First-principles data

the gas-phase reaction CoCp(C2H4)(CO) → CoCp(C2H4) + CO
functional: PBE0-D3(BJ)
Co-L bond length in the reactant (L = leaving ligand, bound through C): 1.720 Å
cumulative Wiberg-Mayer bond order of the leaving ligand to the remaining fragment: 0.97
relaxed force constant of the bond that breaks: 337 N/m
Bader charge of the leaving ligand in the reactant: -0.19 e
vertical electronic dissociation energy (unrelaxed fragments): 152 kJ mol⁻¹

gas-phase reaction CoCp(CO)(OH2) → CoCp(OH2) + CO
functional: PBE0-D3(BJ)
remark: a ground state's spin is unsure
Co-L bond length in the reactant (L = leaving ligand, bound through C): 1.779 Å
cumulative Wiberg-Mayer bond order of the leaving ligand to the remaining fragment: 0.97
relaxed force constant of the bond that breaks: 280 N/m
Bader charge of the leaving ligand in the reactant: -0.29 e
vertical electronic dissociation energy (unrelaxed fragments): 201 kJ mol⁻¹